DFT results

TaNbI₆Br₂ [C2] | HSE06+D3 | lattice parameter along the a axis 13.41 Å | lattice parameter b 7.522 Å | c-axis lattice parameter 9.448 Å | density 5.506 g/cm3 | mean nearest-neighbour distance 2.671 Å | conventional unit cell angle β 130.9 degrees